[r2SCAN] zinc-blende silicon carbide, Er_Si center, charge -1: displacement of Er from the lattice site = 0.01 Å
[r2SCAN] C [Fd-3m], Er on C's site, charge -1: displacement of Er from the lattice site = 0.00 Å